Simulation summary

## orthorhombic Nb₅Cu (Cmmm, No. 65)
DFT (r2SCAN) results
remark: without LO-TO splitting
highest zone-center phonon frequency: 238 cm⁻¹

## MgAu5As (P4/mmm)
hybrid DFT (HSE06) results
remark: without LO-TO splitting
highest zone-center phonon frequency: 223 cm⁻¹

## Cs2TiF4Cl2 (C2/m), at 1 GPa
PET-OMat-S (machine-learned potential) results
remark: without LO-TO splitting
highest zone-center phonon frequency: 568 cm⁻¹

## trigonal ordered AlP₀.₇₅Sb₀.₂₅ (P3m1, No. 156), lattice fixed to that of Ga₄P₃Sb
MACE-MPA-0 (machine-learned potential) results
remark: without LO-TO splitting
highest zone-center phonon frequency: 434 cm⁻¹

## monoclinic Co₂P₂O₇ (C2/m, No. 12)
DFT (r2SCAN) results
remark: without LO-TO splitting
highest zone-center phonon frequency: 1152 cm⁻¹

## orthorhombic CdSnPSb (I2₁2₁2₁, No. 24)
DFT (r2SCAN) results
remark: without LO-TO splitting
highest zone-center phonon frequency: 303 cm⁻¹

## SeF6 (Im-3m), at 8 GPa
HSE06+D3 results
remark: without LO-TO splitting
highest zone-center phonon frequency: 801 cm⁻¹

## Hg2CdZnTe4 (I-4)
PET-OMAD-S (machine-learned potential) results
remark: without LO-TO splitting
highest zone-center phonon frequency: 174 cm⁻¹

## Cd2Zn3S2Te3 (R3m), +0.8% biaxial strain in the (0001) plane
PET-OMat-S+D3(BJ) (machine-learned potential) results
remark: without LO-TO splitting
highest zone-center phonon frequency: 308 cm⁻¹

## rhombohedral In₅Ga₂P₃As₄ (R3m, No. 160)
DFT-PBEsol results
remark: without LO-TO splitting
highest zone-center phonon frequency: 326 cm⁻¹

## hexagonal WVTiC₃ (P6̄, No. 174)
DFT (r2SCAN) results
remark: without LO-TO splitting
highest zone-center phonon frequency: 671 cm⁻¹

## trigonal SrMg₂H₆ (P3̄1m, No. 162), -0.75% (112̄0) biaxial strain
optPBE-vdW results
remark: without LO-TO splitting
highest zone-center phonon frequency: 1345 cm⁻¹